Calculated properties

m-Hf0.5Zr0.5O2 (-111) slab in vacuum (P21/c, 6 cation layers), alternating Hf and Zr planes, bare slab, 2 Lu replacing Hf plus 1 O vacancy per 44 Å² in-plane cell, dopants in the topmost cation layer; one-shot HSE06 on r2SCAN+rVV10 orbitals and geometries (remark: the same calculation in r2SCAN+rVV10 missed its lab check); segregation energy of Lu from the film's middle, negative if favorable -0.802 eV per Lu